{"compound": "Nb2Pt3S8Se2", "space_group": "P-3m1, No. 164", "method": "optB88-vdW", "DOS within ~0.4 eV of E_F [states/eV per atom]": 0.327}